| Crystal | Space group | Method | Result |
|---|---|---|---|
| intermetallic TaNb2Pd8 | C2/m | DFT (r2SCAN) | mean ε2 over 800–2500 nm (interband only, no Drude term) 40 |
| Sb3AsSe6 | P21/m | r2SCAN+rVV10 | pressure derivative of the band gap 37.2 meV/GPa; theoretical dE_g/d ln V -0.86 eV; theoretical volume deformation potential of the minimum direct band gap -0.11 eV; bulk modulus B 23.1 GPa |
| intermetallic ScZrRhZn | F-43m | DFT (r2SCAN) | C_abs/V of a small sphere in water (400–700 nm) 17 μm²/μm³; C_abs/V of a small sphere in water (700–1350 nm) 6.6 μm²/μm³ |
| Ca3MgMnO6 (calcium magnesium manganese oxide) | R-3c | r2SCAN+U | pressure derivative of the band gap 27.0 meV/GPa; theoretical dE_g/d ln V -3.58 eV; volume dependence of the magnetic moment, ∂ln m/∂ln V 0.28; bulk modulus B 133 GPa |